{"compound": "interstitial H in the subsurface of Si-terminated TaSi₂(101̄2)", "system": "adsorbate density 9.8 H nm⁻² (10/cell), lowest-energy subsurface position of the weakest-bound atom for depths down to 2.15 Å, remaining adsorbates on the surface", "method": "r2SCAN+rVV10 on rescaled rev-vdW-DF2 geometries", "remark": "the same calculation in rev-vdW-DF2 missed its lab check on pure metals; metastable, as a structure with another adatom moved lies lower; reference state: metastable, as a structure with another adatom moved lies lower", "energy relative to H on the surface [eV]": 1.04}